DFT results

* Pb₄SiC₃ (space group No. 156): LDA electronic density of states near the Fermi level (within about 0.2 eV) 0.268 states/eV per atom
* Au4PO4I (space group C2/m): PBEsol electronic density of states near the Fermi level (within about 0.2 eV) 0.489 states/eV per atom
* WGeSi (space group I4mm), at 3 GPa: LDA electronic density of states near the Fermi level (within about 0.2 eV) 0.154 states/eV per atom, Fermi-surface average of vF 4.923 10⁵ m/s
* AlAg (space group No. 166), fixed InAl cell: PBEsol electronic density of states near the Fermi level (within about 0.2 eV) 0.414 states/eV per atom, Fermi-surface average of vF 10.05 10⁵ m/s
* IrSrBaO₄ (space group No. 107): r²SCAN electronic density of states near the Fermi level (within about 0.2 eV) 0.515 states/eV per atom
* Ge₃C (space group No. 156), uniaxial strain ε = -1.6% along [112̄0]: PBEsol electronic density of states near the Fermi level (within about 0.2 eV) 0.177 states/eV per atom, strain-induced change in total energy 1.695 meV atom⁻¹, uniaxial stress (tension positive) -1.857 GPa
* NbSeTe (space group No. 187): LDA electronic density of states near the Fermi level (within about 0.2 eV) 1.075 states/eV per atom
* AlV₂C MAX phase: PBEsol electronic density of states near the Fermi level (within about 0.2 eV) 0.553 states/eV per atom